First-principles data

Crystal; Space group; Case; Functional; Remark; Substitution energy [eV]
rhombohedral As2Ga2In3Sb3; R3m; Ge replacing As (next to 4 In), 1-in-8 replacement; HSE06 hybrid DFT; -; 1.2
monoclinic HfS7SeSn3; Cm; As replacing S (site 5 of 7), 1-in-14 replacement; DFT-LDA; doubtful: it includes the strain energy of another functional's geometry; 2.0
cubic CTi2; -; As replacing Ti, 1-in-32 replacement; r²SCAN+SOC; -; 3.1
CuAlTe2; I-42d; Mn substituting for Al, 1 in 10; HSE06 hybrid DFT; doubtful; 0.6
trigonal Mo2S3Se3W; P3m1; vanadium replacing Mo (next to 3 S and 3 Se), 1-in-8 replacement; HSE06+D3(BJ); -; 0.0
tetragonal Al4Co3Cu; P4/mmm; Cd replacing Al (13-fold site), 1-in-16 replacement; r²SCAN+SOC; -; 1.7
cubic CuRh2Si; Fm-3m; Pd replacing Rh, 1-in-16 replacement; GGA-PBEsol; -; 0.1
monoclinic ordered Ga0.5Al0.5P; C2; In replacing Al (site 2 of 3), 1-in-9 replacement; GGA-PBEsol; -; 0.9
Ruddlesden–Popper Sr3V2O7; I4/mmm; Br substituting for O (site 2 of 3), 1 in 28; r2SCAN meta-GGA; doubtful: the cells may be in different spin or electronic states, so their differences needn't come from the stated change; 2.3
orthorhombic AlIn5P6; Pmm2; Ge replacing In (site 2 of 3), 1-in-10 replacement; SevenNet-0 (machine-learned potential); -; 0.4
monoclinic NbPt3; P21/m; Bi replacing Nb (site 2 of 2), 1-in-8 replacement; optB88-vdW; doubtful: it includes the strain energy of another functional's geometry; 2.8
In6AlAs6Sb; Cm; Sn substituting for As (site 2 of 6), 1 in 18; r²SCAN+D3(BJ); doubtful: it includes the strain energy of another functional's geometry; 1.5
Ga3Al3P4As2; P-4m2; Hg substituting for Ga (next to 4 As), 1 in 12; GGA-PBEsol; -; 1.5
trigonal C5Si3TaTi; P3m1; W replacing Ta, 1-in-4 replacement; BEEF-vdW; doubtful: it includes the strain energy of another functional's geometry; 0.8
InGaZnO4; R3m; Fe substituting for Ga, 1 in 7; r²SCAN-L; doubtful: it includes the strain energy of another functional's geometry; 2.2
trigonal IrMg3Zn8; P3m1; Mn replacing Mg (next to 4 Mg and 12 Zn), 1-in-9 replacement; vdW-DF; doubtful: it includes the strain energy of another functional's geometry; 0.3
monoclinic Au3Cd5; C2/c; Sn replacing Cd (6-fold site), 1-in-20 replacement; r2SCAN meta-GGA; doubtful; 0.7
orthorhombic Cu3PS2Se2; Pmn21; I replacing Se (site 1 of 2), 1-in-8 replacement; PBEsol+D3(BJ); doubtful: it includes the strain energy of another functional's geometry; 0.4
beta-As2Te3; R-3m; Pd substituting for Te (3-fold site), 1 in 21; GGA-PBEsol; doubtful: it includes the strain energy of another functional's geometry; 0.6
Ti4GeN2; Cmcm; Pb substituting for Ti (14-fold site), 1 in 24; DFT-LDA; doubtful: it includes the strain energy of another functional's geometry; 4.9
cubic GeIrV6; Pm-3; Al replacing Ge, 1-in-4 replacement; HSE06 hybrid DFT; -; 0.6
tetragonal Hf2O6Ti; P42/mnm; Zr replacing Ti, 1-in-4 replacement; HSE06 hybrid DFT; -; -1.1
PdAuAgCu; P4mm; Hg substituting for Au, 1 in 8; r2SCAN meta-GGA; -; 0.4
monoclinic Ga3InP3Sb; Pm; Pb replacing In, 1-in-4 replacement; PET-OMat-S (machine-learned potential); -; 1.2
titanite-type CaGe2O5; C2/c; Cr replacing Ge (6-fold site), 1-in-8 replacement; HSE06 hybrid DFT; -; -0.6
NiZnAs; F-43m; Mg substituting for Zn, 1 in 8; HSE06 hybrid DFT; -; -0.5
tetragonal InMgSc6; P4/mmm; Ta replacing Sc (next to 2 In, 2 Mg and 8 Sc), 1-in-24 replacement; r²SCAN+SOC; -; 0.7
monoclinic BF5Ni; C2/c; S replacing F (site 1 of 3), 1-in-20 replacement; r2SCAN meta-GGA; not the ground state; 4.4
monoclinic LaMg2Pt2; P2/m; Sn replacing Mg, 1-in-12 replacement; r2SCAN meta-GGA; -; -0.1
tetragonal GaMnPd5; P4/mmm; Ag replacing Pd (12-fold site), 1-in-20 replacement; MACE-MPA-0 (machine-learned potential); -; 0.3
triclinic Cl4Sr; P-1; I replacing Cl (site 3 of 4), 1-in-24 replacement; GGA-PBEsol; -; -0.3
Cd3ZnS3Te; R3m; Cl substituting for Te, 1 in 4; HSE06 hybrid DFT; doubtful: it includes the strain energy of another functional's geometry; 0.3